First-principles data

Within r²SCAN on r²SCAN+rVV10 geometries, a surface Ga atom (bonded to H and 3 O; 1.8 Å below the adsorbate-free surface's top heavy atom) beside reacted SiH4 (split into SiH3 (on O) and H (on Ga)) on bare amorphous InGaZnO4 substrate (at a coverage of 0.86/nm²) (remark: one small patch, and a learned potential made the glass; other products may be lower) is found to have a Bader charge on Ga in the ground state of 1.59 e and an atoms-in-molecules (AIM) charge on Ga with the core vacancy present and its charge counted of 1.97 e.
A gallium interstitial (Ga_i) in wurtzite GaN (charge state +1) was studied in DFT-r2SCAN, where its q_Bader(Ga) for one atom 2.7 Å from the defect center equals 1.59 e, its mean Bader charge on 2 N atoms at 2.8 Å from the defect centre equals -1.60 e, its q_Bader(N) for one atom 3.1 Å from the defect center equals -1.60 e, its q_Bader(Ga) for one atom 3.5 Å from the defect center equals 1.63 e, its q_Bader(N) for one atom 3.5 Å from the defect center equals -1.60 e and its q_Bader(N) for one atom 3.6 Å from the defect center equals -1.60 e.